DFT results

Within AM05, ordered Cd0.625Hg0.125Zn0.25S (space group P3m1, trigonal) is found to have a hole conductivity effective mass (directional harmonic mean) of 0.376 mₑ.
Within EV93, NaHTe (space group C2, monoclinic) (remark: doubtful) is found to have a hole conductivity effective mass (directional harmonic mean) of 1.218 mₑ.